First-principles data

With r²SCAN, we obtain for tetragonal CuMn3La2Ge4 [P-4m2] an energy of formation of -0.62 eV/atom.